Calculated properties

Zn2Ni2SbAs (space group P4mm, tetragonal) by DFT-PBE (remark: doubtful: it includes the strain energy of another functional's geometry) => formation energy from the elements -0.09 eV/atom
beta-quartz GeO2 by WC (remark: doubtful) => harmonic mean of the directional hole effective masses 3.785 m_e
Sn2Ba3Te7 (space group I4/mmm, tetragonal) by DFT-PBEsol => density 5.896 g/cm^3, avg. NN distance rNN 3.014 angstrom, length of lattice vector a 5.573 angstrom, c-axis lattice parameter 27.97 angstrom, mean Sn-site bond distance (CN = 6) 2.913 angstrom
FeSm2TbSi2 (space group Pnma, orthorhombic) by DFT-PBE => average volume per atom 22.7 A^3/atom
FeLa2LiO6 (space group R-3, rhombohedral), biaxially strained by -1.2% in the (0001) plane by DFT-PBEsol => net spin moment 0.30 Bohr magnetons per atom
NiMg3C4 (space group Immm, orthorhombic) by DFT-PBEsol => average DOS within approximately ±0.2 eV of the Fermi level 0.334 states/eV per atom
InLa2ScO6 (space group R3, rhombohedral) by MACE-MPA-0 (machine-learned potential) (remark: without LO-TO splitting) => top zone-centre optical mode 601 cm⁻¹
PbRuSe4 (space group Cmmm) by DFT-r2SCAN => average DOS within approximately ±0.4 eV of the Fermi level 0.905 states/eV per atom, largest atomic spin magnetic moment 1.159 μB
InCuAg (space group Cm, monoclinic), biaxially strained by +2% in the (001) plane by PBE+D3 => average DOS within approximately ±0.4 eV of the Fermi level 0.238 states/eV per atom
Hf3TiNb2N6 (space group P-3m1), +1.5% biaxial strain in the (0001) plane by DFT-PBEsol => average volume per atom 10.9 A^3/atom
Ga4P2AsSb (space group Amm2, orthorhombic) by DFT-r2SCAN => calculated min. direct gap 0.455 eV
BP (space group P63/mmc) by optB88-vdW => Hill shear modulus 47.47 GPa, Young's modulus E in the Hill approximation 116.5 GPa, stiffness matrix element C11 399.1 GPa, stiffness matrix element C12 102.8 GPa, stiffness matrix element C13 0.01 GPa, stiffness matrix element C33 30.80 GPa; vs measured: BP (F-43m): shear modulus = 136 GPa, Young's modulus = 324 GPa